## CoNiCuAl2 (P3m1), at 9 GPa
DFT (r2SCAN) results
density of electronic states g(E) within roughly 0.2 eV on either side of the Fermi level: 0.511 states/eV per atom

## Pd<sub>5</sub>Ag<sub>2</sub>Te (I4mm), uniaxial [001] strain of -2.4%
DFT (LDA) results
density of electronic states g(E) within roughly 0.2 eV on either side of the Fermi level: 0.461 states/eV per atom

## Co<sub>3</sub>Ga<sub>2</sub>In<sub>2</sub> (R-3m)
DFT-PBEsol results
density of electronic states g(E) within roughly 0.2 eV on either side of the Fermi level: 0.849 states/eV per atom

## CoPtCu2Al4 (P4mm)
HSE03 results
density of electronic states g(E) within roughly 0.2 eV on either side of the Fermi level: 0.250 states/eV per atom
spin polarisation in the vicinity of the Fermi level: -19.00 %
largest local magnetic moment (spin contribution): 1.280 μ_B

## W<sub>2</sub>TiS<sub>2</sub>Se<sub>4</sub> (P3m1), uniaxial [11-20] strain of -1.2%
r2SCAN+D3(BJ) results
density of electronic states g(E) within roughly 0.2 eV on either side of the Fermi level: 0.254 states/eV per atom
E<sub>strained</sub> − E<sub>unstrained</sub>: 1.693 meV/atom
σ (uniaxial, tension positive): -2.156 GPa

## CoPtPd<sub>2</sub> (I-4m2)
rev-vdW-DF2 results
density of electronic states g(E) within roughly 0.2 eV on either side of the Fermi level: 1.231 states/eV per atom
mean Fermi velocity ⟨v<sub>F</sub>⟩: 2.890 10⁵ m/s
spin polarisation in the vicinity of the Fermi level: -46.40 %
largest local magnetic moment (spin contribution): 2.007 μ_B

## TaNbN (Cm), +1.5% biaxial strain in the (001) plane
DFT-PBEsol results
density of electronic states g(E) within roughly 0.2 eV on either side of the Fermi level: 0.370 states/eV per atom
mean in-plane stress σ<sub>∥</sub> (positive = tensile): 6.823 GPa

## corundum-type V<sub>2</sub>O<sub>3</sub>, uniaxial [11-20] strain of +1%
DFT (r2SCAN) results
density of electronic states g(E) within roughly 0.2 eV on either side of the Fermi level: 0.510 states/eV per atom
spin polarisation in the vicinity of the Fermi level: 100 %
largest local magnetic moment (spin contribution): 1.905 μ_B
E<sub>strained</sub> − E<sub>unstrained</sub>: 0.133 meV/atom
σ (uniaxial, tension positive): 0.576 GPa
experimental value: unstrained V2O3 (R-3c): ordered moment = 1.2 μB (for V)

## VCrMnGe (F-43m)
SCAN results
remark: doubtful
density of electronic states g(E) within roughly 0.2 eV on either side of the Fermi level: 0.552 states/eV per atom
mean Fermi velocity ⟨v<sub>F</sub>⟩: 2.474 10⁵ m/s
spin polarisation in the vicinity of the Fermi level: -99.79 %
largest local magnetic moment (spin contribution): 1.767 μ_B

## Rh3Zn2In (P4/mmm)
DFT-PBEsol results
density of electronic states g(E) within roughly 0.2 eV on either side of the Fermi level: 0.405 states/eV per atom
modulus of rigidity (Hill average): 83.76 GPa
Hill Young's modulus E<sub>H</sub>: 219.3 GPa
elastic stiffness coefficient c<sub>11</sub>: 263.6 GPa
elastic stiffness coefficient c<sub>12</sub>: 152.4 GPa
elastic stiffness coefficient c<sub>13</sub>: 154.6 GPa

## AuZn<sub>2</sub> (Immm)
MS-PBEl results
density of electronic states g(E) within roughly 0.2 eV on either side of the Fermi level: 0.253 states/eV per atom
mean Fermi velocity ⟨v<sub>F</sub>⟩: 12.12 10⁵ m/s

## Sc<sub>2</sub>InS (R-3m), uniaxial [1-100] strain of +3%
hybrid DFT (HSE06) results
density of electronic states g(E) within roughly 0.2 eV on either side of the Fermi level: 0.372 states/eV per atom
mean Fermi velocity ⟨v<sub>F</sub>⟩: 4.853 10⁵ m/s
E<sub>strained</sub> − E<sub>unstrained</sub>: 5.972 meV/atom
σ (uniaxial, tension positive): 3.143 GPa

## Gd<sub>2</sub>AgZn (P4/mmm), +2% (001) biaxial strain
hybrid DFT (HSE06) results
density of electronic states g(E) within roughly 0.2 eV on either side of the Fermi level: 0.581 states/eV per atom
spin polarisation in the vicinity of the Fermi level: 17.56 %
largest local magnetic moment (spin contribution): 7.340 μ_B
E<sub>strained</sub> − E<sub>unstrained</sub>: 5.529 meV/atom
mean in-plane stress σ<sub>∥</sub> (positive = tensile): 1.703 GPa

## CuClI (P-1), +0.75% uniaxial strain along [100]
OFR2 results
density of electronic states g(E) within roughly 0.2 eV on either side of the Fermi level: 0.590 states/eV per atom

## MnCu4Hg5 (P4/mmm), +2.4% biaxial strain in the (001) plane, other dimensions held
vdW-DF2 results
density of electronic states g(E) within roughly 0.2 eV on either side of the Fermi level: 0.377 states/eV per atom
spin polarisation in the vicinity of the Fermi level: -24.57 %
largest local magnetic moment (spin contribution): 3.976 μ_B

## Ti<sub>4</sub>CrMoCo<sub>2</sub> (P4/mmm)
hybrid DFT (HSE06) results
density of electronic states g(E) within roughly 0.2 eV on either side of the Fermi level: 0.444 states/eV per atom
spin polarisation in the vicinity of the Fermi level: 5.83 %
largest local magnetic moment (spin contribution): 3.235 μ_B

## IrCo<sub>5</sub> (P-62m)
DFT-PBEsol results
density of electronic states g(E) within roughly 0.2 eV on either side of the Fermi level: 1.196 states/eV per atom
spin polarisation in the vicinity of the Fermi level: -9.27 %
modulus of rigidity (Hill average): 129.4 GPa
Hill Young's modulus E<sub>H</sub>: 329.9 GPa
elastic stiffness coefficient c<sub>11</sub>: 429.9 GPa
elastic stiffness coefficient c<sub>12</sub>: 173.6 GPa

## Re<sub>6</sub>CoNi (P-6m2)
SCAN results
density of electronic states g(E) within roughly 0.2 eV on either side of the Fermi level: 0.786 states/eV per atom

## Sn<sub>2</sub>PbSi<sub>5</sub> (Cmm2)
WC results
density of electronic states g(E) within roughly 0.2 eV on either side of the Fermi level: 0.082 states/eV per atom

## TaAu<sub>2</sub> (Immm)
TM results
density of electronic states g(E) within roughly 0.2 eV on either side of the Fermi level: 0.411 states/eV per atom
mean Fermi velocity ⟨v<sub>F</sub>⟩: 4.556 10⁵ m/s

## Y<sub>3</sub>Pd<sub>2</sub>Hg<sub>4</sub> (C2/m)
DFT (r2SCAN) results
density of electronic states g(E) within roughly 0.2 eV on either side of the Fermi level: 0.485 states/eV per atom

## TiNiCu2 (P21/m), -0.5% biaxial strain in the (001) plane
hybrid DFT (HSE06) results
density of electronic states g(E) within roughly 0.2 eV on either side of the Fermi level: 0.313 states/eV per atom
E<sub>strained</sub> − E<sub>unstrained</sub>: 0.562 meV/atom
mean in-plane stress σ<sub>∥</sub> (positive = tensile): -1.356 GPa

## Mn<sub>3</sub>PdNi<sub>4</sub> (I4/mmm)
DFT (r2SCAN) results
density of electronic states g(E) within roughly 0.2 eV on either side of the Fermi level: 0.624 states/eV per atom
spin polarisation in the vicinity of the Fermi level: -18.51 %
largest local magnetic moment (spin contribution): 3.786 μ_B

## Pt<sub>7</sub>Al (Fm-3m), [111] axis strained by +3%, remaining dimensions unchanged
DFT (r2SCAN) results
remark: doubtful: the average over energy may be far from the value at the Fermi level itself, and can even change the other way
density of electronic states g(E) within roughly 0.2 eV on either side of the Fermi level: 1.049 states/eV per atom